Simulation summary

CaRhSb₂ (P4/nmm), (101) surface plane, 7.9 Å film by HSE06 => work function 4.30 eV
BaAu₂VSe₄ (I222), (001) surface plane, 8.3 Å film by r²SCAN => net moment 0.12 μB per atom
ordered Sn₀.₁₂₅Ge₀.₈₇₅ (P-4m2), neutral Ge-site vacancy (V(Ge)) (site 4 of 4), 32-atom cell, Sn-rich by HSE06 (remark: doubtful: it includes the strain energy of another functional's geometry) => defect formation energy 3.18 eV
Sc₃CoCu₂ (Cmmm), neutral Sc-site vacancy (V(Sc)) (14-fold site), 24-atom cell by HSE06 => density of states within about 0.4 eV of the Fermi level 0.631 states/eV per atom, spin polarisation near the Fermi level -8.19 %, net spin moment of the cell 1.02 μB, largest spin moment on one atom 1.725 μB
Ca₃Ga₄Al₂ (C2/m), (010) surface plane, 8.8 Å film by r2SCAN+SOC (remark: doubtful: it includes the strain energy of another functional's geometry) => surface energy 1.06 J/m²
CsKO₈BrCl (R3m) by SevenNet-l3i5 (machine-learned potential) => transverse speed of sound in a polycrystal 0.968 km/s, elastic Debye temperature 121.2 K
Rh₂Sn (Pnma), (001) surface plane, 4.0 Å film by HSE06 => density of states within about 0.2 eV of the Fermi level 0.479 states/eV per atom
RbH₂OF (Pnma), Br replacing F (Br(F)), 1 in 8 by DD-RSH-CAM => calculated widest gap near the Fermi level 9.423 eV, calculated gap between filled and empty levels 9.423 eV
Sc₆Se₅ (C2/m), (010) surface plane, 11.3 Å film by PBEsol => density of states within about 0.2 eV of the Fermi level 0.765 states/eV per atom
copper (C2/m), Fe on a lattice site (Fe(Cu)) (site 1 of 2), 1 in 27 by r2SCAN+rVV10 (remark: doubtful: it includes the strain energy of another functional's geometry) => substitution energy 0.77 eV
MoCo₂Al (Fm-3m) by PBEsol => net moment 0.64 μB per atom
ZrNbW₄ (F-43m), Hf replacing W (Hf(W)), 1 in 16 by LDA (remark: doubtful: it includes the strain energy of another functional's geometry) => substitution energy 0.21 eV
FeSi-type PdGa, (001) surface plane, 14.6 Å film by PBEsol => density of states within about 0.2 eV of the Fermi level 0.274 states/eV per atom
Mg₂ScVO₆ (R3), neutral Mg-site vacancy (v(Mg)) (site 1 of 2), 40-atom cell by HSE06 (remark: doubtful) => calculated widest gap near the Fermi level 2.185 eV
strontium copper oxychloride (I4/mmm) by HISS => density of states within about 0.4 eV of the Fermi level 0.092 states/eV per atom
VMo₂CrN₄ (P-6m2), W replacing Mo (W(Mo)), 1 in 8 by HSE06 (remark: doubtful: the cell isn't fully relaxed) => density of states within about 0.4 eV of the Fermi level 0.354 states/eV per atom